First-principles data

Substitutional lead on the gallium site (Pb_Ga) in GaNiRu2Sc4 (space group R-3m) (substituted fraction x = 1/4) was studied in HSE03, where its average DOS within approximately ±0.4 eV of the Fermi level equals 0.420 states/eV per atom.

Within DFT (r2SCAN), the (110) surface of Hf3GaN (space group Cmcm) (9.5 Å film) is found to have an E_surf of 2.35 J m-2.

Within DFT (r2SCAN), a neutral Ga-on-P antisite (site 1 of 6) in Ga2AlP3 (space group P3m1) (36-atom cell) is found to have a calculated highest occupied to lowest unoccupied eigenvalue gap of 0.000 eV.

The (10-10) face of GeNaSb (space group P63mc) (d_slab = 10.4 Å) was studied in hybrid DFT (HSE06), where its calculated E_gap equals 0.00 eV.

Ca2MgO8V2 (space group R-3m) was studied in DFT (r2SCAN), where its optical absorption threshold at 10 per micron equals 4.090 eV, its reflectivity R(λ = 589 nm) equals 13.70 %, its refractive index n (λ = 589 nm) equals 2.175, its imaginary refractive index (589 nm) equals 0.000, its refractive index n (λ = 193 nm) equals 1.950 and its imaginary refractive index (193 nm) equals 0.937.

A neutral indium-on-phosphorus antisite (In_P) (site 1 of 4) in ordered In0.25Al0.75P (space group R3m) (32-atom supercell, referenced to the pure elements) was studied in LAK (remark: doubtful: it includes the strain energy of another functional's geometry), where its formation energy E_f equals 3.59 eV.

Within DFT (PBEsol), InMgYZn2 (space group F222) is found to have a formation energy from the elements of -0.30 eV/atom.

Within hybrid DFT (HSE06), AgCdTi4 (space group Pmmn) is found to have an average DOS within approximately ±0.4 eV of the Fermi level of 0.549 states/eV per atom.

Within hybrid DFT (HSE06), Zr substituting for W in VWCr2 (space group P4/mmm) (1 in 8) (remark: doubtful: the average over energy may be far from the value at the Fermi level itself, and can even change the other way) is found to have an average DOS within approximately ±0.4 eV of the Fermi level of 0.549 states/eV per atom.

Within DFT (PBEsol), PtNiSb4 (space group P2/m) is found to have a B_0 of 107 GPa.

Within DFT (PBEsol), melilite-type Ba2FeGe2O7 is found to have a highest spin moment of any atom of 3.324 Bohr magnetons.

Within DFT (r2SCAN), a substitutional copper dopant (Cu_Au) in hcp gold (space group P63/mmc) (substituted fraction x = 1/36) (remark: doubtful) is found to have an average DOS within approximately ±0.4 eV of the Fermi level of 0.301 states/eV per atom.

Within DFT (r2SCAN), substitutional nickel on the ruthenium site (Ni_Ru) in AuLa5Ru2 (space group Fmmm) (substituted fraction x = 1/8) is found to have an average DOS within approximately ±0.4 eV of the Fermi level of 0.931 states/eV per atom.

Within mBEEF, substitutional strontium on the niobium site (Sr_Nb) in alpha-NbPd3 (substituted fraction x = 1/9) is found to have an average DOS within approximately ±0.4 eV of the Fermi level of 0.452 states/eV per atom.

A neutral H interstitial in TlCdF2Cl (space group P4mm) (30-atom cell, from the pure elements) was studied in r2SCAN+rVV10, where its formation energy E_f equals 2.01 eV.

The (001) face of FFeO3Te (space group P21/c) (d_slab = 12.3 Å) was studied in r2SCAN+rVV10 (remark: not the ground state), where its net spin moment equals 0.83 μB per atom.